First-principles data

We ran DFT-LDA on W3MoS4O4 (Cm) (remark: doubtful: it includes the strain energy of another functional's geometry) and found that its enthalpy of mixing ΔH_mix from the Imm2 end members W3MoS8 and W3MoO8 is 45.56 meV per atom.